{"formula": "2H-WSe2", "case": "T = 600 K", "xc": "r²SCAN+rVV10", "median phonon group velocity (heat-carrying modes, κ_max direction) [km s⁻¹]": 2.2, "τ_median of heat carriers along the axis of largest κ [ps]": 23}
{"formula": "monoclinic PdGeO4", "sg": "C2/m", "case": "T = 300 K", "xc": "r²SCAN+rVV10", "median vg of heat-carrying phonons along the direction of lowest κ [km s⁻¹]": 1.6, "κ-weighted median phonon lifetime for transport along the least conductive direction [ps]": 55}
{"formula": "rhombohedral GeP", "sg": "R3m", "case": "T = 600 K", "xc": "r²SCAN+rVV10", "median phonon group velocity (heat-carrying modes, κ_max direction) [km s⁻¹]": 2.4, "τ_median of heat carriers along the axis of largest κ [ps]": 23}
{"formula": "monoclinic BaMn2FeSi2O9", "sg": "C2", "case": "T = 300 K", "xc": "r²SCAN+U", "median vg of heat-carrying phonons along the direction of lowest κ [km s⁻¹]": 2.5, "κ-weighted median phonon lifetime for transport along the least conductive direction [ps]": 12}
{"formula": "LiUO2(BO3)", "sg": "P21/c", "case": "at 600 K", "xc": "DFT (r2SCAN)", "median phonon group velocity (heat-carrying modes, κ_max direction) [km s⁻¹]": 2.0, "τ_median of heat carriers along the axis of largest κ [ps]": 3.5}
{"formula": "monoclinic BaMn(PO4)F2", "sg": "P21/c", "case": "T = 300 K", "xc": "r²SCAN+U", "median vg of heat-carrying phonons along the direction of lowest κ [km s⁻¹]": 1.9, "κ-weighted median phonon lifetime for transport along the least conductive direction [ps]": 4.7}
{"formula": "monoclinic SnSiS3", "sg": "P21/c", "case": "T = 300 K", "xc": "r²SCAN+rVV10", "median vg of heat-carrying phonons along the direction of lowest κ [km s⁻¹]": 1.3, "κ-weighted median phonon lifetime for transport along the least conductive direction [ps]": 27}
{"formula": "orthorhombic CaCu2O4", "sg": "Pmna", "case": "T = 300 K", "xc": "DFT (r2SCAN)", "median phonon group velocity (heat-carrying modes, κ_max direction) [km s⁻¹]": 2.3, "τ_median of heat carriers along the axis of largest κ [ps]": 9.2}
{"formula": "trigonal Ag2Sc2TiS6", "sg": "P-31m", "case": "T = 300 K", "xc": "DFT (r2SCAN)", "median vg of heat-carrying phonons along the direction of lowest κ [km s⁻¹]": 1.9, "κ-weighted median phonon lifetime for transport along the least conductive direction [ps]": 0.81}
{"formula": "orthorhombic Tb3NS3", "sg": "Pnma", "case": "T = 300 K", "xc": "DFT (r2SCAN)", "median vg of heat-carrying phonons along the direction of lowest κ [km s⁻¹]": 1.7, "κ-weighted median phonon lifetime for transport along the least conductive direction [ps]": 20}
{"formula": "orthorhombic PbO", "sg": "Pnma", "case": "T = 300 K", "xc": "r²SCAN+rVV10", "median phonon group velocity (heat-carrying modes, κ_max direction) [km s⁻¹]": 1.9, "τ_median of heat carriers along the axis of largest κ [ps]": 5.8}
{"formula": "monoclinic ordered Ba0.5Sr0.5As2", "sg": "Pm", "case": "T = 300 K", "xc": "r²SCAN+rVV10", "median vg of heat-carrying phonons along the direction of lowest κ [km s⁻¹]": 1.2, "κ-weighted median phonon lifetime for transport along the least conductive direction [ps]": 13}
{"formula": "tetragonal NbF4", "sg": "I4/mmm", "case": "T = 300 K", "xc": "r²SCAN+rVV10", "median vg of heat-carrying phonons along the direction of lowest κ [km s⁻¹]": 1.7, "κ-weighted median phonon lifetime for transport along the least conductive direction [ps]": 0.96}
{"formula": "orthorhombic Cr3C2", "case": "T = 600 K", "xc": "DFT (r2SCAN)", "median phonon group velocity (heat-carrying modes, κ_max direction) [km s⁻¹]": 3.3, "τ_median of heat carriers along the axis of largest κ [ps]": 2.8}
{"formula": "CsCoScSe3", "sg": "Cmcm", "case": "at 300 K", "xc": "r²SCAN+rVV10", "median vg of heat-carrying phonons along the direction of lowest κ [km s⁻¹]": 1.4, "κ-weighted median phonon lifetime for transport along the least conductive direction [ps]": 13}
{"formula": "IrS4", "sg": "P21/c", "case": "at 600 K", "xc": "r²SCAN+rVV10", "median vg of heat-carrying phonons along the direction of lowest κ [km s⁻¹]": 1.3, "κ-weighted median phonon lifetime for transport along the least conductive direction [ps]": 38}
{"formula": "thermessaite (K2Al(SO4)F3)", "case": "T = 300 K", "xc": "DFT (r2SCAN)", "median phonon group velocity (heat-carrying modes, κ_max direction) [km s⁻¹]": 2.4, "τ_median of heat carriers along the axis of largest κ [ps]": 0.87}
{"formula": "CdI2-type VI2", "case": "T = 600 K", "xc": "r²SCAN+U+rVV10", "median phonon group velocity (heat-carrying modes, κ_max direction) [km s⁻¹]": 1.5, "τ_median of heat carriers along the axis of largest κ [ps]": 9.9}
{"formula": "orthorhombic Er3CrS6", "sg": "Pnnm", "case": "T = 600 K", "xc": "DFT (r2SCAN)", "median phonon group velocity (heat-carrying modes, κ_max direction) [km s⁻¹]": 1.8, "τ_median of heat carriers along the axis of largest κ [ps]": 3.3}
{"formula": "monoclinic MnAsSe4", "sg": "C2/m", "case": "T = 600 K", "xc": "r²SCAN+rVV10", "median vg of heat-carrying phonons along the direction of lowest κ [km s⁻¹]": 1.3, "κ-weighted median phonon lifetime for transport along the least conductive direction [ps]": 26}
{"formula": "hexagonal Ca2CuZn2As3", "sg": "P63/mmc", "case": "T = 300 K", "xc": "DFT (r2SCAN)", "median vg of heat-carrying phonons along the direction of lowest κ [km s⁻¹]": 2.0, "κ-weighted median phonon lifetime for transport along the least conductive direction [ps]": 24}
{"formula": "Ca5Ir3O12", "sg": "P-62m", "case": "at 300 K", "xc": "DFT (r2SCAN)", "median phonon group velocity (heat-carrying modes, κ_max direction) [km s⁻¹]": 2.9, "τ_median of heat carriers along the axis of largest κ [ps]": 6.9}
{"formula": "β-TeI", "case": "T = 300 K", "xc": "r²SCAN+rVV10", "median phonon group velocity (heat-carrying modes, κ_max direction) [km s⁻¹]": 1.1, "τ_median of heat carriers along the axis of largest κ [ps]": 5.6}
{"formula": "trigonal SrRu2O6", "sg": "P-31m", "case": "T = 600 K", "xc": "DFT (r2SCAN)", "median vg of heat-carrying phonons along the direction of lowest κ [km s⁻¹]": 1.6, "κ-weighted median phonon lifetime for transport along the least conductive direction [ps]": 4.7}
{"formula": "monoclinic Ba2Bi2O2Te3", "sg": "C2/m", "case": "T = 600 K", "xc": "r²SCAN+rVV10", "median phonon group velocity (heat-carrying modes, κ_max direction) [km s⁻¹]": 1.2, "τ_median of heat carriers along the axis of largest κ [ps]": 3.3}
{"formula": "PtSeS", "sg": "C2/m", "case": "at 600 K", "xc": "r²SCAN+rVV10", "median vg of heat-carrying phonons along the direction of lowest κ [km s⁻¹]": 0.99, "κ-weighted median phonon lifetime for transport along the least conductive direction [ps]": 46}
{"formula": "monoclinic HfZrSeS5", "sg": "Pm", "case": "T = 600 K", "xc": "r²SCAN+rVV10", "median phonon group velocity (heat-carrying modes, κ_max direction) [km s⁻¹]": 2.4, "τ_median of heat carriers along the axis of largest κ [ps]": 11}
{"formula": "CsFe2Se3", "sg": "Cmcm", "case": "at 300 K", "xc": "r²SCAN+rVV10", "median vg of heat-carrying phonons along the direction of lowest κ [km s⁻¹]": 0.94, "κ-weighted median phonon lifetime for transport along the least conductive direction [ps]": 10}
{"formula": "trippkeite CuAs2O4", "case": "T = 300 K", "xc": "DFT (r2SCAN)", "median vg of heat-carrying phonons along the direction of lowest κ [km s⁻¹]": 1.6, "κ-weighted median phonon lifetime for transport along the least conductive direction [ps]": 7.1}
{"formula": "orthorhombic BiSeCl", "sg": "Pnma", "case": "T = 300 K", "xc": "r²SCAN+rVV10", "median phonon group velocity (heat-carrying modes, κ_max direction) [km s⁻¹]": 1.2, "τ_median of heat carriers along the axis of largest κ [ps]": 8.4}
{"formula": "monoclinic NiP2", "sg": "C2/c", "case": "at 600 K", "xc": "DFT (r2SCAN)", "median phonon group velocity (heat-carrying modes, κ_max direction) [km s⁻¹]": 3.5, "τ_median of heat carriers along the axis of largest κ [ps]": 8.3}
{"formula": "tetragonal CaSnS2F", "sg": "P4/nmm", "case": "T = 300 K", "xc": "r²SCAN+rVV10", "median vg of heat-carrying phonons along the direction of lowest κ [km s⁻¹]": 1.6, "κ-weighted median phonon lifetime for transport along the least conductive direction [ps]": 61}